Calculated properties

the formation of the PBr2⁺/O⁻ ion pair in electron collisions with free POBr2 molecules was studied in r2SCAN-D4//ωB97X-D3(BJ) (remark: not checked against measurements), where its reaction threshold energy from thermochemistry at 0 K equals 12.00 eV.
gaseous MnBr⁻ (sextet, anion of: manganese monobromide) was studied in ωB97X-D3(BJ), where its distance between the manganese and bromine atoms equals 2.568 angstrom.
Within optB88-vdW//rev-vdW-DF2, CH3C(C)CC(CH3)CHO(a) → CH3C(C)CC(CH3)CO(a) + H(a) on the Ru(10-11) facet (remark: the same calculation in rev-vdW-DF2 missed its lab check) is found to have an activation energy from the adsorbed reactant of 0.18 eV.
The reaction Si-CH3 + HF → Si-F + CH4 of one molecule with one Si-CH3 bond in porous organosilicate glass (SiCOH) with two methyl groups to three Si (modelled as Si27C18O45H54) (at one 1.84 Å bond picked for a low product, with the attacked Si bonded to 3 O and 1 C, and the leaving C to 3 H and 1 Si at angles of 109°, 111° and 113° to the bond, before the molecule comes) was studied in r2SCAN+rVV10 (remark: the glass is a bond-switching model), where its Bader charge on the attacked Si atom equals 3.15 e and its AIM charge on the departing carbon atom equals -0.76 e.
An N atom (in C6H6N; bonded to H and C, and to Si of the surface) of the adsorbed product of the step OH* + aniline → NHPh* + H2O on amorphous SiO2 with 4.1 OH groups/nm² (areal coverage of 0.69 per square nanometer) was studied in r2SCAN+rVV10 (remark: one small patch, and a learned potential made the glass; the surface is metastable, as it has a lower form; the product may have lower forms), where its N–H bond length equals 1.01 angstrom, its N–C bond length equals 1.40 angstrom, its adsorbate–surface N–Si bond length equals 1.71 angstrom and its z − z(top heavy atom of the adsorbate-free surface) equals -0.2 angstrom.
Within r²SCAN, a Zn_i center in zinc-blende SiGe (space group F-43m) (atomically ordered alloy, global-minimum geometry for each charge state q) (remark: not checked against measurements) is found to have a relaxation volume in charge state +2 with the Fermi level at the valence band maximum of 13.7 Å³, a V_rel (q = +2, EF = CBM) of 8.0 Å³, a change in formation energy per unit tensile biaxial strain in the (001) plane for charge state +2 with the Fermi level at the valence band maximum of -94 meV/% and a dE^f/dε under [110] uniaxial tension, charge state +2, EF = EV of -45 meV/%.
A F_i center in cubic In2O3 (-1 charge state, 1 × 10²⁰ defects per cm³, at 300 K within the relaxation time approximation, excluding scattering by free carriers) was studied in PBEsol (partly with r2SCAN force constants) + T-matrix and Boltzmann transport (remark: the same calculation in r2SCAN missed its lab check on dopants that give free carriers; the defect's scattering is probably a little low), where its phonon frequency at 50% cumulative lattice thermal conductivity equals 1.5 THz and its MFP below which phonons contribute 50% of the lattice thermal conductivity equals 120 nm.
Within a collision-limit estimate on ωB97M-V//PBE0-D3(BJ), the gas-phase reaction Sb(SH)3 → Sb(SH)2 + SH (remark: not checked against measurements) is found to have an upper limit of log10 k∞ (k∞ in s⁻¹) at 200 °C of -9.7, an upper limit of log10 k∞ (k∞ in s⁻¹) at 300 °C of -4.9 and an upper limit of log10 k∞ (k∞ in s⁻¹) at 400 °C of -1.6.
the 180° domain wall on (21-30) in wurtzite ZnS (an IDB* with a kink every 2½ cells, whose step moves those kinks, at -2% biaxial strain across the polar axis) was studied in r2SCAN+rVV10, where its mean Zn bond length inside a domain equals 2.306 angstrom, its mean bond length of Zn at the wall equals 2.301 angstrom and its mean Zn bond length at the transition state for domain-wall motion equals 2.296 angstrom.
a lone Mo adatom on a double pseudomorphic Ta layer supported on Mo(110) was studied in transition-state theory on RPBE with r2SCAN+rVV10's prefactor (remark: not checked against measurements; the added element's arrangement is assumed), where its hopping rate per path in the easiest direction at 25 °C equals 20000 s⁻¹, its hopping rate per path in the easiest direction at 100 °C equals 860000 s⁻¹, its hopping rate per path in the easiest direction at 250 °C equals 6.1e+07 s⁻¹ and its hopping rate per path in the easiest direction at 400 °C equals 6.5e+08 s⁻¹.
The etch step (*Si)2(*SiCl)SiCl + Cl(g) → (*Si)2SiCl2 + *SiCl• (Cl• breaking the Si-Si dimer bond) on Si(100)(2×1)-Cl, one Cl atop each dimer atom (1.18 nm² supercell) was studied in r2SCAN+rVV10 (remark: this method missed its lab check on barriers; no saddle was found; semilocal DFT tends to lower or remove radicals' barriers), where its forward activation energy, relative to the initial state (IS) equals 0.00 eV.
An O atom (bonded to 1 In, 1 Ga and 1 Zn at 1.85 to 2.09 Å) in amorphous InGaZnO4 (cooled at 3 K/ps) (defect-free, quenched sample 4) was studied in r²SCAN (remark: such values missed their lab check; a learned potential made the glass), where its oxygen-17 quadrupolar coupling C_Q equals 5.45 MHz and its electric-field-gradient (EFG) asymmetry η equals 0.44.